Simulation summary

Formula	Space group	Case	Method	Result
CdHgZn2S4	I-42m	+2% uniaxial strain along [001]	DFT-HSE06	average volume per atom 22.8 Å^3/atom
magnesium cobalt boride MgCo2B2	I4/mmm	-	MACE-MPA-0 (machine-learned potential)	C44 96.96 GPa; ν (Hill average) 0.248; longitudinal wave velocity of the polycrystalline aggregate 7.311 km s⁻¹; isotropic aggregate VS 4.232 km s⁻¹; Debye temperature ΘD from the average sound velocity 655.4 K
indium aluminum antimonide In4Al3Sb7	R3m	biaxially strained by -1.5% in the (0001) plane	DFT-HSE06	unit-cell edge length a 4.446 Å; c 78.09 Å; crystallographic density Dx 5.189 g/cc; mean nearest-neighbour (NN) spacing 2.725 Å; smallest first-neighbour distance of indium 2.772 Å; maximum first-shell bond length around indium 2.830 Å
Cs2SCl2Br4	I4/mmm	-	DFT-PBEsol	average volume per atom 31.6 Å^3/atom